{"formula": "CsSmS2(11-20) surface", "sg": "R-3m, no. 166", "case": "slab thickness = 4.2 Å", "xc": "r2SCAN meta-GGA", "E_vac − E_CBM [eV]": 4.16}
{"formula": "monoclinic wolframite-type CuWO4(001) surface", "case": "slab thickness = 5.0 Å", "xc": "DFT (PBEsol)", "remark": "not the ground state", "E_vac − E_CBM [eV]": 6.93}
{"formula": "CsCo3O6", "sg": "C2/m", "case": "(100) surface, 9.4 Å film", "xc": "r2SCAN+rVV10", "E_vac − E_CBM [eV]": 5.47}
{"formula": "CsBiSTe", "sg": "R3m", "case": "(11-20) surface, 6.5 Å film", "xc": "r2SCAN meta-GGA", "E_vac − E_CBM [eV]": 3.41}